Computed values

PET-OMat-S (machine-learned potential) gives Sr2AgSb [Fm-3m, no. 225] a formation enthalpy of -0.71 eV/atom.